DFT results

| Crystal | Method | Remark | log10[k∞(200 °C)/s⁻¹] | log10[k∞(300 °C)/s⁻¹] | log10[k∞(400 °C)/s⁻¹] |
|---|---|---|---|---|---|
| gas-phase reaction BH2(NMe2) → BH + HNMe2 | transition-state theory on r2SCAN-D4//PBE0-D3(BJ) | not checked against measurements; the saddle lies below the separated products; the program warned about an electronic state | -40.7 | -30.5 | -23.3 |
| the gas-phase reaction Be(OtBu)2 → Be(OH)(OtBu) + Me2C=CH2 | transition-state theory on ωB97M-V//PBE0-D3(BJ) | not checked against measurements | -14.6 | -9.6 | -6.1 |
| gas-phase reaction GaCl2(OtBu) → GaCl2(OH) + Me2C=CH2 | transition-state theory on ωB97M-V//PBE0-D3(BJ) | not checked against measurements | -11.0 | -6.5 | -3.4 |
| gas-phase reaction Ti(MeCp)(OtBu)3 → Ti(MeCp)(OH)(OtBu)2 + Me2C=CH2 | transition-state theory on r2SCAN-D4//PBE0-D3(BJ) | not checked against measurements | -9.7 | -5.6 | -2.7 |
| the gas-phase reaction Ga(NEtMe) → GaH + MeN=CHMe | transition-state theory on PBE0-D3(BJ) | not checked against measurements; the saddle lies below the separated products | -1.3 | 1.4 | 3.2 |
| gas-phase reaction Ta(NtBu)(NEt2)3 → Ta(NtBu)H(NEt2)2 + EtN=CHMe | transition-state theory on r2SCAN-D4//PBE0-D3(BJ) | not checked against measurements; the saddle lies below the separated products | -5.9 | -2.6 | -0.3 |
| the gas-phase reaction Sc(OtBu)3 → Sc(OH)(OtBu)2 + Me2C=CH2 | transition-state theory on ωB97M-V//PBE0-D3(BJ) | not checked against measurements | -17.3 | -12.1 | -8.4 |
| gas-phase reaction ZrCl3(StBu) → ZrCl3(SH) + Me2C=CH2 | transition-state theory on CCSD(T)//PBE0-D3(BJ) | not checked against measurements | -4.8 | -1.5 | 0.9 |